Calculated properties

sigma-5 (310)[001] symmetric tilt grain boundary in fcc Ir with Ag impurity, solute on the Ir site 2.9 Å away from the interface plane, boundary area of 0.94 nm² per solute atom
functional: DFT (r2SCAN)
remark: this method missed its lab check
segregation energy from a substitutional site in bulk Ir (negative if bound): -0.08 eV

Mo segregant at the Ti-terminated Ir(111)/TiN(111) coincidence interface, Γ = 1/1.02 atoms/nm², 16:13 interface supercell, twisted by 13.9°, TiN lattice strained 0.8% and 0.8%
functional: DFT (r2SCAN)
remark: not checked against measurements; an idealized interface, with no sites tried inside the TiN
segregation energy from a substitutional site in bulk Ir (negative if bound) (most stable site): 0.21 eV